Simulation summary

Compound & Space group & Case & Functional & Calculated band gap [eV] \\
\hline
Ruddlesden-Popper Ba2SnO4 & I4/mmm & +4.5% uniaxial strain along [100] & GW (G0W0@HSE06) & 4.8 \\